crystal & case & method & remark & energetically favored charge state with the Fermi level at the top of the valence band of amorphous In$_3$GaZn$_2$O$_8$ [e] & stable charge state at the CBM of amorphous In$_3$GaZn$_2$O$_8$ [e] \\
\hline
oxygen interstitial close to the amorphous HfO$_2$/amorphous In$_3$GaZn$_2$O$_8$ interface & 1.0 Å into the amorphous HfO2 from interface 1, bonded to 1 In + 2 O at charge +2, bonded to 1 Hf + 1 In + 1 Zn at charge -2 & HSE06 hybrid DFT & one site in one model; shallow levels aren't counted & 1 & -2 \\